DFT results

4H-SiC (P63mc) with B on 2.78% of the Si sites (1.3×10²¹ cm⁻³), periodic array of neutral dopants, site beside 4 C (hexagonal), at the undoped r2SCAN lattice, site symmetry 3m, no spin-orbit coupling by DFT (r2SCAN) (remark: the same calculation in HSE06 missed its lab check; another form is close in energy, and other methods may prefer it) => hole optical effective mass 1.06 m_0, bare plasma energy 1.32 eV
Si-site-doped SiGe (F-43m) with 7.3×10²⁰ Al atoms per cm³ (3.12% of that sublattice), ordered alloy, periodically repeated neutral dopants, lattice constants fixed at the undoped r2SCAN values, no SOC by DFT (r2SCAN) (remark: the same calculation in HSE06 missed its lab check) => hole optical effective mass 0.322 m_0, bare plasma energy 1.77 eV
SiGe (F-43m) with Ga on 1.56% of the Ge sites (3.7×10²⁰ cm⁻³), ordered alloy, periodic array of neutral dopants, at the undoped r2SCAN lattice, no spin-orbit coupling by TASK on r2SCAN geometries (remark: the same calculation in HSE06 missed its lab check) => hole optical effective mass 0.277 m_0, bare plasma energy 1.35 eV
Ge-site-doped SiGe (F-43m) with 7.3×10²⁰ Al atoms per cm³ (3.12% of that sublattice), ordered alloy, periodically repeated neutral dopants, lattice constants fixed at the undoped r2SCAN values, no SOC by LAK on r2SCAN geometries (remark: the same calculation in HSE06 missed its lab check) => hole optical effective mass 0.340 m_0, bare plasma energy 1.72 eV
Si<sub>3</sub>Ge:B (P-4m2, [B] = 2.5×10²⁰ cm⁻³, 0.694% of Si sites), ordered alloy, periodic array of neutral dopants, site beside 4 Si, at the undoped r2SCAN lattice, site symmetry -42m, no spin-orbit coupling by TASK on r2SCAN geometries (remark: the same calculation in HSE06 missed its lab check; another form is close in energy, and other methods may prefer it) => hole optical effective mass 0.288 m_0, bare plasma energy 1.10 eV
Si3Ge (P-4m2) with Al on 3.12% of the Ge sites (3.8×10²⁰ cm⁻³), ordered alloy, periodic array of neutral dopants, at the undoped r2SCAN lattice, no spin-orbit coupling by DFT (r2SCAN) (remark: the same calculation in HSE06 missed its lab check) => hole optical effective mass 0.334 m_0, bare plasma energy 1.25 eV
V-doped 2H-MoS<sub>2</sub> (P63/mmc, 12.5% of Mo sites substituted, 2.3×10²¹ cm⁻³), bulk layered host at its undoped r2SCAN+rVV10 lattice constants, regularly spaced neutral dopants, without spin-orbit effects by r2SCAN on r2SCAN+rVV10 geometries (remark: the same calculation in HSE06 missed its lab check; the band is ill-defined at some k-points) => hole optical effective mass 0.964 m_0, bare plasma energy 1.82 eV
Si-site-doped SiGe (F-43m) with 3.7×10²⁰ B atoms per cm³ (1.56% of that sublattice), ordered alloy, periodically repeated neutral dopants, lattice constants fixed at the undoped r2SCAN values, no SOC by DFT (r2SCAN) (remark: the same calculation in HSE06 missed its lab check) => hole optical effective mass 0.299 m_0, bare plasma energy 1.30 eV
3C-SiC (F-43m) with Ga on 3.12% of the Si sites (1.5×10²¹ cm⁻³), periodic array of neutral dopants, at the undoped r2SCAN lattice, no spin-orbit coupling by TASK on r2SCAN geometries (remark: the same calculation in HSE06 missed its lab check) => hole optical effective mass 0.705 m_0, bare plasma energy 1.72 eV
1.5×10²¹ cm⁻³ Al-doped Si<sub>3</sub>Ge (P-4m2 host, Ge-site dopant fraction 12.5%), ordered alloy, periodically repeated neutral dopants, lattice constants fixed at the undoped r2SCAN values, no SOC by TASK on r2SCAN geometries (remark: the same calculation in HSE06 missed its lab check) => hole optical effective mass 0.353 m_0, bare plasma energy 2.43 eV
heavily indium-doped SiGe (F-43m, 1.5×10²¹ dopant atoms/cm³ on 6.25% of the silicon sites), ordered alloy, periodically repeated neutral dopants, lattice constants fixed at the undoped r2SCAN values, no SOC by TASK on r2SCAN geometries (remark: the same calculation in HSE06 missed its lab check; the mass is rough, as the band is strongly mixed) => hole optical effective mass 0.331 m_0, bare plasma energy 2.47 eV
F-43m 3C-SiC with 0.926% Ga occupancy of the Si site (4.5×10²⁰ cm⁻³), regularly spaced neutral dopants, constrained to the pristine r2SCAN cell, no SO coupling by TASK on r2SCAN geometries (remark: the same calculation in HSE06 missed its lab check) => hole optical effective mass 0.712 m_0, bare plasma energy 0.931 eV
2H-WSe<sub>2</sub> (space group P63/mmc) with V replacing 3.12% of the W atoms (5.0×10²⁰ cm⁻³), bulk layered host at its undoped r2SCAN+rVV10 lattice constants, regularly spaced neutral dopants, without spin-orbit effects by r2SCAN on r2SCAN+rVV10 geometries (remark: the same calculation in HSE06 missed its lab check; the sampled k-points may miss some valleys) => hole optical effective mass 0.940 m_0, bare plasma energy 0.860 eV
4H-SiC (P63mc) doped with boron to 3.0×10²¹ cm⁻³ (6.25% of the silicon sites), periodic neutral impurity centers of 3m symmetry, hexagonal site with a first shell of 4 C, pristine r2SCAN lattice vectors, non-SOC calculation by TASK on r2SCAN geometries (remark: the same calculation in HSE06 missed its lab check; another form is close in energy, and other methods may prefer it) => hole optical effective mass 1.09 m_0, bare plasma energy 1.95 eV
2H-WS<sub>2</sub> (space group P63/mmc) with Ta replacing 2% of the W atoms (3.7×10²⁰ cm⁻³), bulk layered host at its undoped r2SCAN+rVV10 lattice constants, regularly spaced neutral dopants, without spin-orbit effects by r2SCAN on r2SCAN+rVV10 geometries (remark: the same calculation in HSE06 missed its lab check) => hole optical effective mass 0.726 m_0, bare plasma energy 0.836 eV
Si-site-doped SiGe (F-43m) with 2.2×10²⁰ B atoms per cm³ (0.926% of that sublattice), ordered alloy, periodically repeated neutral dopants, lattice constants fixed at the undoped r2SCAN values, no SOC by TASK on r2SCAN geometries (remark: the same calculation in HSE06 missed its lab check) => hole optical effective mass 0.264 m_0, bare plasma energy 1.06 eV